Relaxed structures from a DFT study of a Si vacancy near the interface of Si3N4 on Si(111)

They can include metastable forms and reference structures, such as a clean host or a free molecule. Learned potentials proposed many of the starting structures, and made any amorphous part.

A periodic cell (H50N166Si343, charge +2), relaxed in HSE06:
559
Lattice="11.5491 13.3358 0 -11.5491 13.3358 0 -0.9832 0.6514 26.3475" pbc="T T T"
Si -4.125 19.836 0.422
Si 1.606 3.389 0.491
Si -4.118 6.507 0.462
Si -0.409 6.693 0.476
Si 1.612 16.728 0.496
Si -0.414 20.019 0.454
Si 3.608 6.932 0.572
Si 3.607 20.27 0.582
Si -5.865 10.211 0.717
Si 1.778 10.192 0.658
Si 5.686 10.205 0.71
Si -8.057 13.527 0.75
Si 11.22 13.649 0.732
Si -0.331 13.655 0.723
Si -6.268 16.944 0.66
Si 5.284 16.944 0.712
Si 1.776 23.521 0.657
Si 3.49 13.528 0.771
Si -2.233 10.244 0.926
Si -2.23 23.576 0.924
Si -2.195 3.385 0.99
Si -2.2 16.721 0.975
Si -4.069 13.531 1.139
Si 1.64 5.693 1.18
Si 7.485 13.525 1.155
Si 1.639 19.031 1.183
Si -0.235 9.01 1.262
Si -0.235 22.337 1.257
Si -4.075 8.858 1.392
Si 7.476 8.851 1.38
Si -7.868 9.119 1.473
Si 3.682 9.111 1.454
Si -9.97 12.404 1.489
Si -6.086 12.41 1.546
Si 1.573 12.407 1.492
Si 5.466 12.406 1.546
Si -8.055 15.727 1.542
Si -6.105 19.099 1.505
Si 5.443 19.107 1.536
Si -2.222 5.667 1.593
Si 3.491 15.727 1.569
Si -4.287 15.826 1.589
Si 7.27 15.822 1.61
Si -2.229 19.001 1.57
Si -0.219 2.413 1.718
Si -0.222 15.755 1.71
Si -2.122 12.435 1.791
Si 9.431 12.426 1.804
Si 1.668 5.709 3.66
Si -0.225 9.034 3.715
Si 1.673 19.052 3.67
Si -0.218 22.372 3.715
Si -4.101 9.002 3.793
Si 7.454 8.996 3.784
Si -7.91 9.1 3.844
Si 3.638 9.074 3.812
Si -2.197 5.729 3.932
Si -9.912 12.419 3.867
Si -6.063 12.432 3.89
Si 1.632 12.415 3.864
Si 5.488 12.425 3.888
Si -7.986 15.744 3.893
Si 3.561 15.743 3.915
Si -4.162 15.777 3.934
Si 7.394 15.777 3.95
Si -6.031 19.1 3.87
Si -2.196 19.068 3.914
Si 5.514 19.107 3.899
Si -0.238 2.399 4.03
Si -0.241 15.74 4.021
Si -2.122 12.412 4.073
Si 9.431 12.409 4.085
Si 1.694 7.925 4.527
Si 1.7 21.27 4.541
Si -0.229 4.649 4.65
Si 3.572 4.641 4.609
Si -2.149 7.97 4.615
Si -4.123 11.27 4.599
Si 3.575 11.291 4.612
Si 7.428 11.264 4.597
Si -0.229 17.99 4.646
Si 3.57 17.976 4.635
Si -2.142 21.306 4.609
Si -6.023 7.982 4.684
Si 5.529 7.972 4.662
Si -0.215 11.23 4.682
Si -7.972 11.326 4.664
Si -9.866 14.615 4.743
Si -6.063 14.645 4.703
Si 1.674 14.613 4.742
Si 5.492 14.641 4.708
Si -2.215 14.663 4.74
Si -4.126 17.983 4.705
Si 7.422 17.983 4.726
Si -0.208 24.568 4.691
Si 9.339 14.659 4.755
Si 1.693 7.935 6.92
Si 1.706 21.288 6.937
Si -0.258 4.638 7.016
Si 3.59 4.632 6.993
Si -6.034 7.993 7.036
Si -2.174 7.969 6.978
Si 5.521 7.98 7.015
Si -4.134 11.307 6.976
Si -0.233 11.294 7.022
Si 3.594 11.296 6.956
Si 7.418 11.299 6.973
Si -7.954 11.373 7.033
Si -0.249 17.977 7.016
Si 3.591 17.962 7.023
Si -2.157 21.307 6.973
Si -0.227 24.639 7.036
Si -4.102 4.644 7.072
Si -9.866 14.646 7.093
Si -2.207 14.647 7.09
Si 1.681 14.631 7.088
Si 5.517 14.645 7.06
Si 9.344 14.644 7.106
Si -6.036 14.658 7.058
Si -4.1 17.982 7.051
Si -0.237 6.857 7.744
Si -2.194 10.2 7.713
Si 1.692 10.166 7.714
Si -2.19 23.537 7.717
Si 1.704 23.528 7.737
Si 1.663 3.546 7.826
Si 3.608 6.837 7.781
Si -4.111 6.876 7.798
Si -6.05 10.229 7.81
Si 5.505 10.207 7.795
Si -0.258 13.537 7.838
Si 3.615 13.492 7.798
Si -6.021 16.879 7.833
Si 1.659 16.87 7.848
Si -4.099 20.21 7.771
Si -0.221 20.199 7.755
Si 3.611 20.174 7.801
Si -2.179 3.523 7.879
Si -11.8 13.547 7.856
Si -4.139 13.52 7.86
Si 7.414 13.51 7.868
Si -7.935 13.598 7.923
Si -2.183 16.863 7.857
Si 5.535 16.87 7.863
Si -2.204 10.211 10.038
Si 1.692 10.198 10.038
Si -2.186 23.55 10.044
Si 3.631 6.808 10.148
Si -4.139 6.87 10.148
Si -0.257 6.869 10.088
Si 3.636 13.483 10.132
Si -4.095 20.22 10.114
Si -0.208 20.196 10.102
Si 1.712 23.577 10.06
Si 1.637 3.6 10.195
Si -6.064 10.242 10.171
Si 5.503 10.207 10.161
Si -11.789 13.595 10.236
Si -0.25 13.573 10.209
Si -2.195 16.844 10.235
Si -5.976 16.915 10.211
Si 1.65 16.875 10.227
Si 5.574 16.867 10.249
Si 3.635 20.148 10.168
Si -2.189 3.505 10.264
Si -4.15 13.519 10.255
Si 7.409 13.503 10.263
Si -7.923 13.701 10.317
Si -0.255 9.111 10.718
Si -0.231 22.461 10.721
Si 3.565 9.039 10.825
Si -7.983 9.054 10.84
Si 3.617 15.714 10.834
Si -4.091 22.433 10.85
Si -2.197 5.773 10.873
Si -4.11 9.112 10.852
Si -2.176 12.398 10.875
Si 1.699 12.412 10.874
Si 9.389 12.399 10.895
Si -9.824 12.474 10.905
Si -2.169 19.11 10.85
Si 1.657 5.812 10.969
Si -5.956 19.108 11.048
Si 1.696 19.114 11.004
Si -0.236 2.487 11.137
Si -6.097 12.435 11.107
Si 5.481 12.379 11.111
Si -4.118 15.724 11.129
Si -0.276 15.797 11.12
Si -7.949 16.041 11.115
Si 5.556 19.081 11.108
Si 7.459 15.704 11.164
Si -0.248 9.008 13.006
Si -0.25 22.465 13.008
Si 3.477 9.014 13.139
Si 3.617 15.691 13.132
Si -2.202 5.817 13.193
Si -4.166 9.127 13.172
Si -2.155 12.312 13.193
Si 9.384 12.33 13.217
Si 1.675 12.437 13.211
Si -9.797 12.519 13.239
Si -2.163 19.16 13.166
Si -4.176 22.349 13.172
Si 3.484 22.373 13.152
Si 1.813 5.63 13.347
Si -7.89 17.227 13.336
Si 1.79 19.145 13.389
Si 5.408 12.309 13.547
Si -6.222 12.378 13.518
Si -5.994 18.881 13.478
Si -0.173 2.596 13.592
Si 7.513 15.648 13.635
Si -4.13 15.66 13.599
Si -0.304 15.903 13.56
Si 5.61 19.071 13.553
Si -2.189 8.061 13.887
Si -0.174 11.201 13.882
Si -2.161 21.398 13.872
Si -0.158 24.651 13.91
Si 5.381 7.978 14.004
Si -6.105 8.088 14.006
Si 7.44 11.203 14.021
Si -4.132 11.321 14.014
Si 1.676 14.692 14.035
Si 1.581 7.962 14.085
Si 3.659 17.819 14.091
Si 1.534 21.4 14.073
Si -0.258 5.034 14.204
Si -8.154 11.101 14.186
Si 3.397 11.096 14.162
Si -9.713 14.746 14.223
Si -0.234 18.366 14.191
Si -3.899 4.648 14.345
Si -2.009 14.353 14.298
Si 9.602 14.382 14.31
Si 5.342 14.545 14.34
Si -3.871 17.968 14.289
Si -6.349 14.607 14.418
N -7.983 15.703 14.437
H 7.62 11.027 15.495
H -3.963 11.129 15.484
N -1.856 8.215 15.602
N 5.362 8.625 15.615
N -6.162 8.676 15.633
N 0.162 11.175 15.62
N -1.859 21.541 15.593
N 0.175 24.572 15.646
N 1.975 14.787 15.738
N 3.548 17.22 15.694
N -0.526 5.853 15.825
N 1.064 8.384 15.793
N -8.536 10.445 15.827
N 3.013 10.428 15.803
H -4.357 15.34 15.791
H 7.137 15.451 15.806
N -0.512 19.196 15.809
N 1.043 21.764 15.793
N -1.685 13.54 15.858
N 9.867 13.576 15.877
N -9.624 14.615 15.938
N -3.429 4.778 16.036
H -2.164 9.099 15.992
N -3.375 18.066 15.978
H -2.17 22.429 15.973
N 4.803 14.578 16.064
H -5.422 8.313 16.227
H 6.123 8.29 16.2
N -6.684 14.375 16.155
Si -0.414 7.599 16.314
Si 1.35 10.07 16.315
Si -8.126 15.294 16.266
Si 3.362 15.582 16.306
Si -0.411 20.94 16.308
Si 1.338 23.43 16.33
H 1.558 14.114 16.385
Si -7.24 9.549 16.638
Si 4.313 9.552 16.616
H -10.164 14.051 16.604
Si -1.771 18.317 16.63
H -0.272 3.168 16.715
Si -1.814 4.989 16.655
Si -0.554 12.35 16.656
H -0.227 16.493 16.677
Si -0.593 25.71 16.689
N -4.354 15.507 16.794
N 7.196 15.554 16.817
N -1.241 3.38 16.901
N -1.191 16.71 16.891
Si -2.731 13.314 17.217
Si 8.765 13.364 17.207
Si -4.325 17.201 17.19
N -4.444 12.954 17.315
N 7.048 13.002 17.268
Si 7.132 17.251 17.264
Si 4.052 17.722 17.285
N -5.813 17.918 17.306
H 2.17 5.453 17.436
Si -5.509 14.389 17.422
Si 5.956 14.481 17.378
H 3.223 7.64 17.498
H -3.35 7.885 17.544
H -8.055 12.327 17.547
N 5.66 17.923 17.504
H 3.247 20.941 17.531
H -3.367 21.201 17.516
H 3.523 12.412 17.566
N 5.232 10.549 17.669
N -6.324 10.551 17.689
N -1.841 11.867 17.678
N 0.673 13.032 17.71
N -8.17 16.232 17.707
H 2.029 18.764 17.673
N -1.899 25.228 17.667
N 3.658 8.505 17.792
N -10.95 13.032 17.81
N 3.67 21.824 17.805
N 3.278 16.206 17.889
Si -7.28 17.725 17.893
N 2.979 5.519 18.033
N -0.694 8.146 18.046
N 1.006 10.38 18.015
Si 6.621 11.493 18.03
N 2.965 18.861 18.046
N -0.702 21.474 18.04
N 0.999 23.709 18.028
Si -4.92 11.457 18.064
N -1.974 19.133 18.136
N -1.964 5.806 18.163
H 0.319 13.857 18.185
Si -1.89 2.698 18.323
Si -1.832 16.016 18.306
Si -2.263 7.43 18.403
H -11.392 13.769 18.355
N -2.13 14.346 18.443
Si -2.272 20.763 18.372
N -3.682 10.331 18.544
N 7.851 10.343 18.523
N -8.337 12.132 18.502
N 3.23 12.14 18.497
N 9.406 14.357 18.456
N -3.327 16.908 18.609
N -3.359 3.6 18.654
Si -10.002 11.901 18.73
Si 1.568 11.917 18.701
H -1.451 18.72 18.899
H -1.558 5.345 18.967
Si 0.09 9.335 19.037
N -6.443 14.714 19.001
N 5.141 14.757 19.013
Si 0.089 22.652 19.045
Si -2.31 24.532 19.142
H 0.075 3.595 19.232
Si -7.103 11.132 19.181
Si 4.46 11.146 19.167
Si -2.295 11.193 19.151
H 0.196 16.797 19.223
Si -7.104 8.366 19.316
Si 4.43 8.389 19.301
Si -7.839 15.755 19.347
N -5.412 8.098 19.386
N -5.431 21.435 19.364
N -0.588 2.874 19.485
N -5.665 12.041 19.488
N 5.891 12.052 19.472
H -4.216 14.396 19.515
H 7.332 14.402 19.532
Si 3.775 15.886 19.453
N -0.565 16.184 19.482
Si 2.961 5.651 19.731
Si -4.19 9.227 19.693
Si -4.212 22.579 19.667
Si 3.092 18.9 19.757
Si -2.852 13.984 19.942
H 1.672 15.008 19.929
H -10.028 15.285 19.88
N -7.411 17.517 19.94
N -3.064 7.759 20.004
N -1.199 10.14 20.015
Si 8.682 13.983 19.954
N -3.074 21.103 19.971
N -1.204 23.473 20.003
N 3.667 7.137 20.142
Si -3.712 17.496 20.134
Si -3.756 4.159 20.186
Si -5.974 13.545 20.181
Si 5.587 13.568 20.164
N -4.914 18.737 20.207
N 3.718 20.449 20.167
N -4.934 5.399 20.304
N -7.425 9.801 20.276
N 4.124 9.812 20.263
N -2.962 12.312 20.313
N 8.588 12.307 20.315
N 4.075 17.485 20.278
N 1.178 9.011 20.36
N 1.511 11.965 20.434
N -9.162 15.349 20.417
Si -4.702 20.339 20.445
N 1.183 22.314 20.361
Si -4.716 6.998 20.488
N -10.04 11.933 20.452
N 2.457 15.313 20.495
N 1.539 19.429 20.544
N 1.486 6.126 20.555
H -2.46 7.865 20.825
Si 2.21 21.009 20.842
H -2.469 21.211 20.791
N -2.259 4.516 20.941
Si 2.183 7.719 20.86
N -2.245 17.843 20.919
Si -1.162 16.466 21.048
Si -1.195 3.13 21.063
N -2.389 15.135 21.15
Si -6.002 17.738 21.129
N -4.342 9.918 21.222
N 7.199 9.914 21.206
N 9.16 15.128 21.169
N -4.766 16.557 21.162
N 6.774 16.558 21.238
Si 5.511 17.736 21.236
N -7.189 12.942 21.261
N 4.377 12.943 21.256
Si 1.356 10.499 21.376
Si 1.362 23.791 21.386
Si -8.792 12.488 21.616
Si 2.772 12.517 21.61
N -4.995 13.99 21.554
N 6.577 13.967 21.561
Si -3.807 11.526 21.715
Si 7.736 11.527 21.71
N 0.37 3.905 21.805
Si -1.334 10.089 21.793
N 0.357 17.241 21.799
Si -1.338 23.42 21.782
Si 0.653 5.572 21.944
Si 0.676 18.901 21.914
Si -7.782 9.638 22.045
Si 3.767 9.658 22.033
Si -3.945 15.287 21.954
Si 7.602 15.277 21.979
N -5.021 20.666 22.113
N -5.016 7.344 22.157
Si -9.514 15.313 22.177
Si 2.08 15.303 22.209
N 2.741 10.943 22.332
N 2.721 8.274 22.39
N -8.81 10.926 22.351
N 2.719 21.595 22.387
Si -2.131 5.034 22.531
N 0.148 10.437 22.524
Si -2.113 18.364 22.51
N -0.836 19.528 22.524
Si -4.948 22.291 22.533
N 0.143 23.756 22.523
N -0.844 6.192 22.553
Si -4.946 8.966 22.556
N -2.426 11.159 22.601
Si -6.066 13.132 22.568
Si 5.49 13.125 22.567
N -2.433 24.482 22.595
N -9.133 13.701 22.714
N -1.942 22.016 22.747
N -1.938 8.691 22.765
N 2.433 13.681 22.76
N -6.383 18.296 22.765
N 5.195 18.311 22.88
N -5.02 11.889 22.996
N 6.527 11.871 22.996
H 2.612 5.509 23.121
N -6.467 9.547 23.069
N 5.08 9.532 23.055
H 2.605 18.818 23.13
N -10.968 15.242 23.182
N 0.604 15.25 23.191
N -8.236 16.041 23.194
N -3.49 5.507 23.334
N 1.693 5.908 23.291
N 3.334 16.03 23.258
N -3.499 18.818 23.295
N 1.687 19.222 23.296
Si -5.095 19.423 23.349
N -1.606 3.575 23.359
Si -5.091 6.103 23.404
N -1.597 16.916 23.36
Si 0.093 3.511 23.498
Si 0.107 16.854 23.495
N -3.751 15.241 23.648
Si -1.07 20.8 23.65
Si -1.072 7.476 23.673
N 7.802 15.228 23.674
Si 1.968 7.563 23.792
Si -2.645 9.919 23.795
Si 1.967 20.878 23.789
Si -2.649 23.237 23.783
Si -7.168 17.19 23.95
N -6.603 13.918 23.989
N 4.965 13.9 24.005
Si -8.268 14.424 23.991
Si 3.299 14.412 24.027
Si 4.396 17.184 24.015
N 0.419 8.214 24.142
N -4.263 9.535 24.082
Si 5.946 10.636 24.065
Si -5.604 10.655 24.072
N 0.415 21.534 24.14
N -4.266 22.845 24.066
Si 0.184 9.951 24.185
Si 0.178 23.269 24.184
Si -5.204 14.869 24.543
Si -2.429 2.655 24.581
Si 6.351 14.853 24.569
Si -2.425 15.993 24.57
N -5.961 16.332 24.826
N -1.383 10.166 24.913
Si -10.972 15.034 24.894
Si 0.588 15.042 24.899
N 5.594 16.308 24.892
N -1.391 23.484 24.907
Si -3.192 5.702 25.017
H 3.894 8.01 24.974
H -9.529 11.167 24.968
H 2.014 11.207 24.967
Si -3.205 19.027 24.983
H 3.888 21.338 24.978
N -1.869 6.877 25.144
N -4.834 19.765 25.114
N -1.882 20.201 25.119
N 0.623 3.482 25.156
N -4.813 6.447 25.162
N 2.962 7.668 25.178
H 4.951 12.237 25.205
H -6.606 12.255 25.219
N 0.625 16.822 25.164
H -5.289 17.008 25.184
H 6.274 16.98 25.242
N 2.954 21 25.186
N -1.2 1.463 25.349
N 1.125 10.836 25.271
H -1.425 11.091 25.32
N -1.203 14.804 25.341
N -7.662 18.045 25.339
H -8.176 18.916 25.281
H 3.391 18.916 25.327
N 1.121 24.157 25.27
H -1.435 24.411 25.309
N 5.064 11.237 25.372
N -6.487 11.255 25.379
N -9.387 14.33 25.354
N 2.163 14.327 25.382
N 3.887 18.036 25.399
N -2.985 4.032 25.587
H -3.896 13.339 25.594
H 7.661 13.318 25.619
N -3.002 17.364 25.571
H -3.409 11.28 25.834
H 8.145 11.28 25.834
N -4.497 14.112 25.849
N 7.068 14.096 25.872
